{"formula": "PtCl(CO) on the Si-terminated PtSi(011) surface (axes b < a < c)", "xc": "rev-vdW-DF2", "sum of net atomic Bader charges over the adsorbate [e]": -0.97, "work function change upon adsorption at one adsorbate per 1.58 nm² [eV]": -0.06, "highest-frequency harmonic mode of the adsorbate [1/cm]": 2038}
{"formula": "the reaction CH3Br* → CH3* + Br* on Si-terminated C54-TiSi2(111)", "xc": "r²SCAN+rVV10//rev-vdW-DF2", "remark": "the same calculation in rev-vdW-DF2 missed its lab check", "forward activation barrier from the adsorbed reactant [eV]": 0.90, "TS energy vs. gas-phase reactant [eV]": 0.48}
{"formula": "F/a-HfO₂ at 6.7 F atoms nm⁻²", "case": "surface Hf atom (bonded to F and 5 O, and to O of the adsorbate; 3.3 Å below the adsorbate-free surface's top heavy atom) beside reacted acetic acid (split into C2H3O2 (on Hf) and H (on O)), at a coverage of 0.84/nm²", "xc": "r²SCAN ΔSCF on r²SCAN+rVV10 geometries", "remark": "its lab check passed, but had no case like this; one small patch, and a learned potential made the glass; the surface is metastable, as it has a lower form; its calibration, in a metal, may not carry over; other products may be lower; less sure for a transition metal in a compound", "Hf 4f7/2 binding energy (referenced to the vacuum level of the adsorbate-free surface, calibrated to one measured line) [eV]": 22.18}
{"formula": "a-InGaZnO (In:Ga:Zn = 1:3:6)", "case": "Ga atom (bonded to 4 O; 3.05 Å from the defect) at an O vacancy holding two H (charge 0; as two H on metals; the missing O was bonded to 1 In, 1 Ga and 1 Zn; nearest metals Ga at 2.2 Å, Zn at 2.2 Å, In at 2.3 Å, Zn at 3.3 Å and Zn at 3.5 Å)", "xc": "r²SCAN", "remark": "such values missed their lab check; a learned potential made the glass", "nuclear quadrupole coupling constant C_Q of ⁷¹Ga [MHz]": 11.1, "η_Q": 0.53}